- K$_2$PuHfO$_6$ (potassium plutonium hafnium oxide) (space group Fm$\bar{3}$m, No. 225): DFT (r2SCAN) formation energy from the elements -2.85 eV per atom
- Zr$_{20}$Sn$_{13}$ intermetallic (space group P2/m, No. 10): DFT (r2SCAN) average volume of zirconium atoms by Bader partitioning 18.1 Å^3, average volume of tin atoms by Bader partitioning 29.9 Å^3
- Sr3BO5 (space group I4/mcm): DFT (r2SCAN) Sr 4d contribution to N(E$_F$) in states per eV per Sr atom 0.047, B 2p contribution to N(E$_F$) in states per eV per B atom 0.002, O 2p contribution to N(E$_F$) in states per eV per O atom 0.74
- Rb$_2$BaThSe$_4$ (rubidium barium thorium selenide) (space group P2/m, No. 10): r²SCAN+SOC valence-band spin splitting Δ$_v$ 0.00 meV, coefficient α of the SOC-induced valence-band spin splitting 0.00 eV Å, conduction band spin-splitting energy 0.00 meV, conduction-band spin-splitting coefficient α 0.00 eV Å
- Y$_2$RuCu intermetallic (space group P4/mmm, No. 123): DFT (r2SCAN) DOS at E$_F$ 0.67 per eV per atom
- NiO$_6$SnTe (space group P$\bar{3}$1c, No. 163): r²SCAN+U shortest Te–O bond length 1.93 Å, shortest Sn–O bond length 2.06 Å, shortest Ni–O bond length 2.15 Å
- CsAuTe (cesium gold telluride) (space group Pmma, No. 51): r²SCAN+rVV10 Pugh's ratio B/G 2.30, longitudinal wave speed c$_L$ 2.02 km/s, v$_t$ 1.06 km/s, mean acoustic wave velocity 1.19 km/s, characteristic Debye temperature Θ 104 K, κ$_{ph}$,min 0.20 W m-1 K-1
- Y$_2$GaSnGe (yttrium gallium tin germanide) (space group Pmmn, No. 59): DFT (r2SCAN) avg. Bader charge (Y) 1.58 e, avg. Bader charge (Ga) -1.07 e, avg. Bader charge (Sn) -0.67 e, avg. Bader charge (Ge) -1.42 e
- Cr$_5$Ir$_6$Al intermetallic (space group Immm, No. 71): DFT (r2SCAN) principal component of the electric field gradient at the aluminum site 0.86 ×10²¹ V/m², asymmetry parameter η of the Al EFG tensor 0.15, magnitude of C$_Q$(Al) 3.04 MHz, highest nuclear quadrupole resonance frequency of aluminum 0.909 MHz
- (H$_3$O)Ga(H$_5$O$_2$)F$_5$·2H$_2$O (space group Pc, No. 7): r²SCAN+rVV10 shifted to the HSE06 gap n$_∞$ 1.41, high-frequency dielectric constant 2.00, refractive index at 589 nm 1.42, optical birefringence (λ → ∞) 0.026, 589 nm birefringence 0.026, Abbe number 100
- RbCePo2 (space group P63/mmc): r²SCAN+rVV10 cohesive energy 3.92 eV per atom, calculated density 6.36 g cm⁻³, ΔE$_f$ with SOC -1.306 eV per atom
- barium titanate (BaTiO$_3$) (space group C2/c, No. 15): DFT (r2SCAN) avg. Bader charge (Ba) 1.59 e, avg. Bader charge (Ti) 2.26 e, avg. Bader charge (O) -1.28 e
- Ba3Sc2Bi4 (space group C2/m): r²SCAN+rVV10 elastic stiffness C11 48.5 GPa, elastic stiffness C12 18.6 GPa, elastic stiffness C13 14.9 GPa, elastic stiffness C22 54.7 GPa, elastic stiffness C23 22.8 GPa, elastic stiffness C33 44.6 GPa
- BaO$_6$TeTi (space group P$\bar{3}$1c, No. 163): DFT (r2SCAN) Pugh's ratio B/G 2.36, longitudinal wave speed c$_L$ 5.53 km/s, v$_t$ 2.88 km/s, mean acoustic wave velocity 3.22 km/s, characteristic Debye temperature Θ 388 K, κ$_{ph}$,min 1.0 W m-1 K-1
- RbScSnBr$_6$ (rubidium scandium tin bromide) (space group P312, No. 149): r²SCAN+rVV10 electron DOS mass m$_{de}$ 25 m_0, effective conduction band density of states (300 K) 3.2e+21 cm⁻³, energy separation to the next conduction band 0.00 eV, effective mass of holes 6.5 m_0, valence-band density-of-states effective mass 6.8 m_0, effective DOS N$_v$ (T = 300 K) 4.5e+20 cm⁻³
- Sc3Au (space group Pnma): DFT (r2SCAN) DOS at the Fermi level (SOC included) 0.24 per eV per atom
- La$_3$Ag$_5$Al$_6$ intermetallic (space group Pmmn, No. 59): DFT (r2SCAN) 3p-projected electron count per Al site in the occupied bands 2.3, barycentre of the filled part of the Al 3p band referenced to the Fermi energy -2.57 eV
- CsO$_8$PmS$_2$ (space group P$\bar{3}$, No. 147): DFT (r2SCAN) m$_e$* in the ab plane 1.9 m_0, electron mass parallel to the c-axis 5.7 m_0
- CaMgGa$_2$ intermetallic (space group Pnma, No. 62): DFT (r2SCAN) Ca 3d contribution to N(E$_F$) in states per eV per Ca atom 0.39, Ga 4s contribution to N(E$_F$) in states per eV per Ga atom 0.037, Ga 4p contribution to N(E$_F$) in states per eV per Ga atom 0.47
- Fr$_2$NiCl$_4$ (francium nickel chloride) (space group I4/mmm, No. 139): r²SCAN+U+rVV10 shortest Ni–Cl bond length 2.37 Å, shortest Fr–Cl bond length 3.52 Å
- CsCeTe$_2$ (cesium cerium telluride) (space group P6$_3$/mmc, No. 194): r²SCAN+rVV10 (remark: Two compounds that might be among its lowest competing phases, Cs3Ce11Te18 (structure by analogy, space group C2/m, with 32 atoms in its primitive cell) and CsCe3Te5 (structure by analogy, space group Pnma, with 36 atoms in its primitive cell), went uncalculated, so the energy above the hull may be too low) energy above hull (E$_{hull}$) 0.0 meV/atom
- Sr$_2$Pd$_6$ZnSi (strontium palladium zinc silicide) (space group C2/m, No. 12): DFT (r2SCAN) Sr 4d contribution to N(E$_F$) in states per eV per Sr atom 0.19, Pd 4d contribution to N(E$_F$) in states per eV per Pd atom 0.16, Zn 3d contribution to N(E$_F$) in states per eV per Zn atom 0.007, Si 3p contribution to N(E$_F$) in states per eV per Si atom 0.63
- Sr3LaRhO6 (space group R-3c): r²SCAN shifted to the HSE06 gap refractive index for 589 nm light polarised normal to the c axis 2.08, index of refraction for c-polarized light (589 nm) 2.18
- C14H20N4S (space group P21): r²SCAN+rVV10 average volume of carbon atoms by Bader partitioning 8.9 Å^3, average volume of hydrogen atoms by Bader partitioning 6.5 Å^3, average volume of nitrogen atoms by Bader partitioning 12.5 Å^3, average volume of sulfur atoms by Bader partitioning 32.3 Å^3